First-principles data

formula & symmetry & system & functional & result & observed \\
\hline
NiPd$_3$S$_4$ & P4$_2$/m & - & HSE06 with spin-orbit coupling & computed bandgap 1.06 eV & - \\
CaTiGe & P4/nmm & - & DFT-r2SCAN & modulus of rigidity 38 GPa; elastic modulus 94 GPa & - \\
Ca2Si3O8 & P21/c & - & DFT-r2SCAN & STH level depth 2.50 eV; STH binding energy 0.93 eV; STH level depth on oxygen 2.50 eV & - \\
Ti4Re3Pd & P4/mmm & (110) surface & DFT-r2SCAN & γ$_{surf}$ 2.79 J/m2 & - \\
Sc3AlN4 & R-3m & - & DFT-HSE06 & total magnetic moment per atom 0.00 μB per atom & - \\
Nd$_{11}$Ni$_4$In$_9$ & Cmmm & - & DFT-r2SCAN & modulus of rigidity 31 GPa; elastic modulus 80 GPa & - \\
HoRu2B2 & Fddd & - & DFT-r2SCAN & density ρ 9.13 g/cm^3; energy above the lowest-energy combination of other phases -31 meV/atom; density of states at the Fermi level 0.25 per eV per atom & - \\
SrNbON & P63mc & (21-30) surface & DFT-r2SCAN & γ$_{surf}$ 1.10 J/m2 & - \\
MoAs$_{23}$Te$_{12}$Se$_{24}$ & P1 & - & r2SCAN+rVV10 & ΔH$_f$ -0.10 eV per atom & - \\
Ge3Si5 & P-3m1 & - & r2SCAN+rVV10 & volume per atom 20.9 Å3/atom & - \\
NaAu$_5$ & P6/mmm & - & DFT-r2SCAN & volume per atom 20.5 Å3/atom & - \\
V$_4$Si$_4$As$_3$Te & P4mm & - & DFT-r2SCAN & volume per atom 14.9 Å3/atom & - \\
Sr$_4$La$_2$Bi$_2$Mg$_3$NiTa$_4$O$_{24}$ & P$\bar{1}$ & - & DFT-r2SCAN & compression modulus 151 GPa & - \\
Na$_3$HI$_2$ & Cmcm & - & DFT-r2SCAN & computed bandgap 4.46 eV & - \\
K$_2$MoO$_4$ & Fd$\bar{3}$m & - & DFT-r2SCAN & ΔH$_f$ -2.24 eV per atom & K2MoO4 (C2/m): formation enthalpy -1497.9 kJ/mol, or -2.2178 eV/atom \\
MgNiO2 & I4/mmm & - & DFT-HSE06 & computed smallest direct gap 4.79 eV; density ρ 5.22 g/cm^3; energy above the lowest-energy combination of other phases 6 meV/atom & - \\